ωB97M-V//ωB97X-D3(BJ) predicts that gaseous MoO⁻ (anion of: molybdenum monoxide) (remark: a ground state's spin is unsure) has a ground-state spin multiplicity of 4.

ωB97M-V//ωB97X-D3(BJ) gives gaseous InS⁺ (cation of: indium monosulfide) a ground-state spin multiplicity of 3.

ωB97M-V//ωB97X-D3(BJ) predicts that gaseous TiBr3⁻ (anion of: titanium tribromide) has a ground-state spin multiplicity of 3.

ωB97M-V//ωB97X-D3(BJ) predicts that gaseous LaMe (name: methyllanthanum) has a ground-state spin multiplicity of 1.